First-principles data

Hf2TeSe3 [Cm] was studied in DFT-PBEsol (remark: doubtful: it includes the strain energy of another functional's geometry), where its E_mix (ref. HfSe₂ and HfTe₂, both P3̄m1) equals 4.945 meV per atom.